Computed values

With HSE06+D3(BJ), we obtain for Ru4SeCl9Br2 (No. 8) (close pair) a near-Fermi-level density of states (DOS, window half-width ≈ 0.4 eV) of 0.221 states/eV per atom.
With HSE06, we obtain for substitutional Cd on the Ag site in Sc2AgAl2 (No. 127) (1 in 6) a near-Fermi-level density of states (DOS, window half-width ≈ 0.4 eV) of 0.510 states/eV per atom.
With r2SCAN, we obtain for Al substituting for Mg (site 2 of 2) in Ba5CaMg4 (P4/mmm) (1 in 16) a near-Fermi-level density of states (DOS, window half-width ≈ 0.4 eV) of 0.997 states/eV per atom.
Calculations on a neutral In vacancy (next to 3 Ag, 3 Au and 6 In) in Au5Ag4In3 (No. 8) (36-atom cell) with BLYP (remark: doubtful: a label or description may not fit the structure that was computed) yield a near-Fermi-level density of states (DOS, window half-width ≈ 0.4 eV) of 0.278 states/eV per atom.
With LDA, we obtain for substitutional Hg on the Zn site in Mg3Pt3Zn2 (No. 193) (1 in 8) a near-Fermi-level density of states (DOS, window half-width ≈ 0.4 eV) of 0.351 states/eV per atom.
Calculations on NbPb2 (No. 70) with optB88-vdW yield a near-Fermi-level density of states (DOS, window half-width ≈ 0.4 eV) of 0.593 states/eV per atom.
With PBEsol, we obtain for a neutral La vacancy in MgLaSn (No. 129) (24-atom cell) a near-Fermi-level density of states (DOS, window half-width ≈ 0.4 eV) of 0.657 states/eV per atom.
Calculations on a neutral Al antisite on the Zn site (next to 2 Al, 2 Mo and 6 Zn) in Mo2Zn9Al3 (No. 164) (42-atom cell) with HISS yield a near-Fermi-level density of states (DOS, window half-width ≈ 0.4 eV) of 0.236 states/eV per atom.
Calculations on a neutral Pu-on-Ni antisite in PuNi2Si2 (I4/mmm) (40-atom cell) with PBEsol yield a near-Fermi-level density of states (DOS, window half-width ≈ 0.4 eV) of 1.648 states/eV per atom, a spin polarization ratio near the Fermi energy of 10.59 %, a net magnetic moment of the simulation cell (spin only) of 4.976 μB and a maximum local spin moment of 4.728 μB.
Calculations on a neutral B vacancy in In3BN4 (P-43m) (64-atom cell) with PBEsol yield a near-Fermi-level density of states (DOS, window half-width ≈ 0.4 eV) of 0.320 states/eV per atom.
Calculations on substitutional Mn on the Cr site in Ta3W4Cr (No. 123) (1 in 4) with PBEsol yield a near-Fermi-level density of states (DOS, window half-width ≈ 0.4 eV) of 0.554 states/eV per atom.
Calculations on Li (Immm) with HSE06 yield a near-Fermi-level density of states (DOS, window half-width ≈ 0.4 eV) of 0.390 states/eV per atom.